Calculated properties

With r2SCAN meta-GGA, we obtain for CaB2C4 in Amm2, #38 a mean linear thermal expansion at 300 K in the full quasi-harmonic approximation by r2SCAN of 4.3 10⁻⁶/K and a share of the other modes' expansion at 300 K that stiffening modes cancel, by r2SCAN of 0.0 %.